Compound; Functional; Workfunction [eV]
C15 V2Zr (211) surface; PBEsol; 3.80